[RPA+ on HSE06's orbitals] gallium antimonide, migration of the chlorine interstitial, zinc-blende, -1 charge state (remark: not checked against measurements): ΔEm for three-dimensional migration = 1.09 eV
[r²SCAN] hafnium dioxide in P21/c, migration of the vanadium interstitial, monoclinic, +2 charge state, unpaired electrons: 3: migration barrier along [1 0 1] = 2.61 eV, three-dimensional diffusion barrier (upper limit) = 2.86 eV